Simulation summary

| compound | case | functional | remark | shortest lattice parameter of the pseudocubic cell [Å] | second-longest pseudocubic lattice parameter [Å] | longest pseudocubic lattice parameter [Å] |
|---|---|---|---|---|---|---|
| tetragonal (P42/nmc) HfO2 with Ba on 6.25% of the cation sites and Ta on 12.5% of the cation sites | stress-free, one quasi-random Hf26Ta4Ba2O64 cell | LDA | not checked against measurements; the tetragonal cell is distorted, and is tetragonal only on average | 5.056 | 5.094 | 5.142 |
| polar orthorhombic ZrO2 with Ti substituting for 12.5% of the cations | clamped to the polar phase's (111) plane at -2% biaxial strain, in its own lowest orientation, one quasi-random Zr28Ti4O64 cell | GGA-PBEsol | not checked against measurements | 4.980 | 4.998 | 5.189 |
| antipolar Pbca phase of Hf0.5Zr0.5O2 with 6.25% cation-site Al and 3.12% anion-site H substitution | stress-free, one quasi-random Hf15Zr15Al2O62H2 cell | GGA-PBEsol | not checked against measurements | 4.989 | 5.023 | 5.200 |
| antipolar orthorhombic (Pbca) ZrO2 with Sr on 3.12% of the cation sites and Nb on 6.25% of the cation sites | stress-free, one quasi-random Zr29Nb2SrO64 cell | LDA | not checked against measurements | 4.991 | 5.038 | 5.215 |
| zinc-doped Hf0.5Zr0.5O2, antipolar orthorhombic phase (Pbca), 3.12% of cation sites doped, 1.56% of oxygen sites vacant as compensation | clamped to the polar phase's (001) plane at -2% biaxial strain, in its own lowest orientation, one quasi-random Zr16Hf15ZnO63 cell | r²SCAN | not checked against measurements | 4.948 | 5.155 | 5.254 |
| antipolar orthorhombic Pbca Hf0.5Zr0.5O2 with cation fractions of 6.25% yttrium and 6.25% tantalum | clamped to the polar phase's (001) plane at +2% biaxial strain, in its own lowest orientation, one quasi-random Hf14Zr14Y2Ta2O64 cell | r²SCAN+rVV10 | not checked against measurements | 4.943 | 5.151 | 5.361 |
| cation–anion co-doped tetragonal Hf0.5Zr0.5O2 (P42/nmc) with Y on 6.25% of cation sites and Cl on 3.12% of anion sites | stress-free, one quasi-random Hf15Zr15Y2O62Cl2 cell | HSE | not checked against measurements; the tetragonal cell is distorted, and is tetragonal only on average | 5.129 | 5.133 | 5.286 |
| antipolar o-HfO2 (Pbca) with uncompensated V_O on 3.12% of O sites | clamped to the polar phase's (001) plane at +2% biaxial strain, in its own lowest orientation, Hf32O62 cell | r²SCAN+rVV10 | not checked against measurements | 4.908 | 5.115 | 5.335 |
| antipolar orthorhombic (Pbca) ZrO2 with Se on 1.56% of the anion sites | stress-free, Zr32O63Se cell | r²SCAN | not checked against measurements | 5.070 | 5.113 | 5.293 |
| monoclinic (P21/c) HfO2 with Si on 6.25% of the cation sites and Sn on 6.25% of the cation sites | stress-free, one quasi-random Hf28Si2Sn2O64 cell | LDA | not checked against measurements | 5.026 | 5.066 | 5.263 |
| Pca2₁ Hf0.5Zr0.5O2 with an uncompensated oxygen-vacancy concentration of 1.56% of the O sublattice | clamped to the polar phase's (001) plane at +2% biaxial strain, in its own lowest orientation, one quasi-random Hf16Zr16O63 cell | GGA-PBEsol | not checked against measurements | 4.968 | 5.135 | 5.345 |
| Ga-doped monoclinic Hf0.75Zr0.25O2 (P21/c) with Ga on 12.5% of cation sites and charge-compensating vacancies on 3.12% of O sites | stress-free, one quasi-random Hf21Zr7Ga4O62 cell | r²SCAN | not checked against measurements | 5.117 | 5.125 | 5.331 |
| monoclinic (P21/c) Hf0.5Zr0.5O2 with Sc on 6.25% of the cation sites and P on 6.25% of the cation sites | stress-free, one quasi-random Hf14Zr14Sc2P2O64 cell | GGA-PBEsol | not checked against measurements | 5.132 | 5.156 | 5.327 |
| antipolar orthorhombic (Pbca) ZrO2 with Ga on 6.25% of the cation sites and compensating vacancies on 1.56% of the O sites | clamped to the polar phase's (111) plane at -3% biaxial strain, in its own lowest orientation, one quasi-random Zr30Ga2O63 cell | r²SCAN | not checked against measurements | 4.981 | 5.058 | 5.208 |
| aluminum-doped ZrO2, antipolar orthorhombic phase (Pbca), 12.5% of cation sites doped, 3.12% of oxygen sites vacant as compensation | clamped to the polar phase's (001) plane at +2% biaxial strain, in its own lowest orientation, one quasi-random Zr28Al4O62 cell | r²SCAN | not checked against measurements | 4.941 | 5.138 | 5.372 |
| Tm-doped, O-deficient tetragonal Hf0.5Zr0.5O2 (P42/nmc) with Tm on 12.5% of cation sites and compensating vacancies on 3.12% of O sites | stress-free, one quasi-random Hf14Zr14Tm4O62 cell | GGA-PBEsol | not checked against measurements | 5.095 | 5.098 | 5.124 |
| lutetium-doped HfO2, antipolar orthorhombic phase (Pbca), 6.25% of cation sites doped, 1.56% of oxygen sites vacant as compensation | clamped to the polar phase's (111) plane at 0% biaxial strain, in its own lowest orientation, one quasi-random Hf30Lu2O63 cell | GGA-PBEsol | not checked against measurements | 5.007 | 5.074 | 5.226 |
| cation–anion co-doped tetragonal Hf0.5Zr0.5O2 (P42/nmc) with Y on 6.25% of cation sites and H on 3.12% of anion sites | stress-free, one quasi-random Hf15Zr15Y2O62H2 cell | HSE | not checked against measurements | 5.078 | 5.087 | 5.190 |
| antipolar orthorhombic (Pbca) Hf0.5Zr0.5O2 with N on 3.12% of the anion sites and F on 3.12% of the anion sites | stress-free, one quasi-random Hf16Zr16O60N2F2 cell | LDA | not checked against measurements | 4.977 | 5.034 | 5.193 |
| antipolar orthorhombic ZrO2 (space group Pbca) with substitutional strontium at 3.12% of cation sites, charge-compensating vacancies at 1.56% of O sites and uncompensated vacancies at another 3.12% of O sites | stress-free, one quasi-random Zr31SrO61 cell | GGA-PBEsol | not checked against measurements | 5.023 | 5.083 | 5.248 |
| t-phase HfO2 (space group P42/nmc) with 9.38 cation% Ga and 9.38 cation% V | stress-free, one quasi-random Hf26Ga3V3O64 cell | r²SCAN | not checked against measurements; the tetragonal cell is distorted, and is tetragonal only on average | 5.014 | 5.050 | 5.287 |
| Gd-doped, O-deficient tetragonal Hf0.75Zr0.25O2 (P42/nmc) with Gd on 12.5% of cation sites and compensating vacancies on 3.12% of O sites | stress-free, one quasi-random Hf21Zr7Gd4O62 cell | r²SCAN | not checked against measurements; the tetragonal cell has distorted in this method; nearer to cubic than to tetragonal | 5.128 | 5.142 | 5.188 |
| Mg-doped monoclinic Hf0.25Zr0.75O2 (P21/c) with Mg on 6.25% of cation sites and charge-compensating vacancies on 3.12% of O sites | stress-free, one quasi-random Zr23Hf7Mg2O62 cell | r²SCAN+rVV10 | not checked against measurements | 5.133 | 5.174 | 5.300 |
| tetragonal (P42/nmc) ZrO2:N,H with anion-site concentrations of 1.56% N and 1.56% H | stress-free, Zr32O62NH cell | GGA-PBEsol | not checked against measurements | 5.068 | 5.070 | 5.173 |